Simulation summary

Formula & Symmetry & Case & Theory & Result & measured \\
\hline
Re6IrCo & #123 & - & DFT-PBEsol & electronic DOS in a window of about ±0.2 eV centered on the Fermi energy 0.789 states/eV per atom & - \\
ZrTiSe2Te2 & #164 & - & r2SCAN+rVV10 & electronic DOS in a window of about ±0.2 eV centered on the Fermi energy 0.441 states/eV per atom & - \\
NiPd2Sn4 & #8 & biaxially strained by -3% in the (010) plane & DFT (LDA) & electronic DOS in a window of about ±0.2 eV centered on the Fermi energy 0.399 states/eV per atom & - \\
Ta2N & #162 & - & rev-vdW-DF2 & electronic DOS in a window of about ±0.2 eV centered on the Fermi energy 0.351 states/eV per atom & - \\
CoNiCu4Al4 & #8 & under 1.5 GPa pressure & DFT-r2SCAN & electronic DOS in a window of about ±0.2 eV centered on the Fermi energy 0.507 states/eV per atom & - \\
MoRu3Si2 & #123 & - & HSE12 & electronic DOS in a window of about ±0.2 eV centered on the Fermi energy 0.216 states/eV per atom & - \\
MnFeSe2 & #115 & +1.5% [001] uniaxial strain & rev-vdW-DF2 & electronic DOS in a window of about ±0.2 eV centered on the Fermi energy 0.854 states/eV per atom; ⟨vF⟩ 2.400 10⁵ m/s; spin polarization near EF 8.03 %; max. atomic spin moment ms 1.717 μ_B; total energy per atom referenced to zero strain 0.427 meV/atom; uniaxial stress σ (positive in tension) 0.558 GPa & - \\
UGeSe & I4/mmm & +1.5% uniaxial strain along [001], other dimensions held & DFT-r2SCAN & electronic DOS in a window of about ±0.2 eV centered on the Fermi energy 1.897 states/eV per atom; spin polarization near EF 90.98 %; max. atomic spin moment ms 2.079 μ_B & unstrained UGeSe (UGeTe type, I4/mmm): ordered moment = 0.3 μB (for U) \\